Computed values

With r2SCAN+rVV10, we obtain for an O atom (in C12H15HfO; bonded to H and Hf; accepting 2 H bonds from O) of the adsorbed product of the step O-Hf(MeCp)2(OMe)* + H2O → O-Hf(MeCp)2(OH)* + MeOH (earlier: Hf(MeCp)2Me(OMe) binds at O-H and loses Me as CH4) on (101) surface of α-cristobalite SiO2 with a single-silanol density of 4.9 nm⁻² (coverage 0.61 per nm²) (remark: the product may have lower forms) a length of the O–H bond of 0.96 Å, a length of the O–Hf bond of 2.04 Å, a minimum H-to-acceptor distance in H-bonds accepted from oxygen donors of 1.74 Å and a height h above the top non-H atom of the adsorbate-free slab of 1.4 Å.
Calculations on a surface O atom (bonded to H and Hf, and to C of the adsorbate; donating an H bond to O; 0.4 Å below the adsorbate-free surface's top heavy atom) beside intact adsorbed MeCHO on OH-terminated amorphous HfO2 (6.7 OH nm⁻²) (coverage 0.84 per nm²) with r2SCAN+rVV10 (remark: one small patch, and a learned potential made the glass; a bond of the surface opens) yield a length of the O–H bond of 0.99 Å, a length of the O–Hf bond of 2.35 Å, a bond length between surface O and adsorbate C of 1.45 Å and a H···A contact length of the donated hydrogen bond (A = O) of 1.73 Å.
Calculations on a surface O atom (bonded to 2 H; donating an H bond to F, donating an H bond to O; 1.0 Å above the adsorbate-free surface's top heavy atom) beside reacted XeF2 (split into Xe (with no bond to the surface) and 2 × F (on Si)) on dimerized Si(100) (2×1) fully covered by OH/H pairs, one per dimer, with the OH groups in line along one side of the row (coverage 0.85 per nm²) with r2SCAN+rVV10 (remark: other products may be lower) yield a length of the O–H bond of 0.96 Å, a H···A contact length of the donated hydrogen bond (A = O) of 2.21 Å and a H···A contact length of the donated hydrogen bond (A = F) of 2.14 Å.
Calculations on a surface O atom (bonded to H and 2 Al; accepting an H bond from O, donating an H bond to F; 2.4 Å below the adsorbate-free surface's top heavy atom) beside reacted MoF6 (split into F5MoO (with O from the slab, with no bond to the surface) and F (on Al)) on OH-terminated amorphous Al2O3 (7.2 OH nm⁻²) (coverage 0.90 per nm²) with r2SCAN+rVV10 (remark: one small patch, and a learned potential made the glass; the surface is metastable, as it has a lower form; includes a rearrangement of the slab; other products may be lower) yield a length of the O–H bond of 1.00 Å, a minimum bond distance r_min(O–Al) of 1.81 Å, a largest bond length d(O–Al) of 1.84 Å, a H···A contact length of the donated hydrogen bond (A = F) of 1.56 Å and a H···A contact length of the accepted hydrogen bond (D = O) of 1.87 Å.